formula  system  method  remark  result
one Rh atom on free-standing monolayer 1T-TiS2 with two S vacancies, one in each face and as close as they can be  where it lands  r2SCAN+rVV10  this method missed its lab check  atom–sheet distance, measured from the sheet's mid-plane 1.17 angstrom
Si-I  substitutional In impurity, charge 0, spin 1/2, about Cs symmetry, nucleus: Si with 4 Si at 2.33 to 2.36 Å, 2.33 Å from the atom with the most spin  PBEsol on HSE06 geometries  the cell is far too small for this state; the isotropic part lacks core polarization  isotropic ²⁹Si hyperfine parameter A_iso 1.42 MHz; ²⁹Si dipolar hyperfine coupling T (A∥ = a_iso + 2T) -1.83 MHz
gas-phase oxidative addition of HCl to Ir(acac) to give IrH(acac)Cl  acac: acetylacetonate  collision theory for hard spheres 5 Å across  not checked against measurements; no saddle was found, and the real rate may be far lower; may be far slower at low pressure  upper bound on log10(k_∞/cm³ molecule⁻¹ s⁻¹) at 100 °C -9.4; upper bound on log10(k_∞/cm³ molecule⁻¹ s⁻¹) at 200 °C -9.4; upper bound on log10(k_∞/cm³ molecule⁻¹ s⁻¹) at 300 °C -9.3; upper bound on log10(k_∞/cm³ molecule⁻¹ s⁻¹) at 400 °C -9.3
OH-terminated amorphous HfO2 (6.7 OH nm⁻²)  reaction O-H* + Hf(NEtMe)4 → O-Hf(NEtMe)3* + HNEtMe (Hf(NEtMe)4 = tetrakis(ethylmethylamido)hafnium) at a full inhibitor layer of aniline (bound by aniline + OH* → C6H6N* + H2O; 4.2 per nm²), less one molecule per cell,, at a gas pressure of 10 Pa, in a 1.19 nm² simulation cell  transition-state theory on rev-vdW-DF2//r2SCAN+rVV10  not checked against measurements; a surface atom is drawn up, over an unknown barrier; an unconfirmed saddle; crowded by its periodic images; one patch of a glass that a learned potential made; with estimated vibrations  log10 of the site-normalized net reaction rate in s⁻¹ at 150 °C, with competing channels neglected -10.1; log10 of the site-normalized net reaction rate in s⁻¹ at 250 °C, with competing channels neglected -8.9; log10 of the site-normalized net reaction rate in s⁻¹ at 350 °C, with competing channels neglected -8.1